DFT results

Q: What does DFT-PBE give for hafnium titanium nitride (HfTiN2) [P2/m, monoclinic]?
A: The density of states within about 0.4 eV of the Fermi level is 0.417 states/eV per atom.

Task: estimate the DFT-PBE result for yttrium scandium aluminum nitride (YScAl2N4) [R-3m, rhombohedral].
Answer: mean electron mass 0.33 electron masses

Task: estimate the DFT-HSE06 result for orthorhombic perovskite strontium zirconium oxide [Pnma, orthorhombic].
Answer: calculated band gap 5.20 eV

Task: estimate the DFT-PBE result for strontium zirconium niobium oxide (Sr3Zr2NbO9) [P-3m1, trigonal] (remark: doubtful: the cell and its end members may not have kept one structure).
Answer: energy of mixing from SrNbO3 and SrZrO3 in the Pm-3m structure 18.23 meV/atom